DFT results

Compound & Space group & Theory & Remark & Energy of mixing from LiH3O2 and LiH3S2 in the C2/m structure [meV/atom] \\
\hline
Li$_{2}$H$_{6}$SO$_{3}$ & Amm2 & HSE06+D3 & doubtful: the cell and its end members may not have kept one structure & 16.98 \\
LiH3SO & C2/m & rev-vdW-DF2 & doubtful: the cell and its end members may not have kept one structure & 72.41 \\